Calculated properties

compound & symmetry & case & theory & theoretical E$_{g}$ [eV] \\
\hline
cubic perovskite CaHfO3 & Pm-3m & at 8 GPa & DFT-PBE & 3.72 \\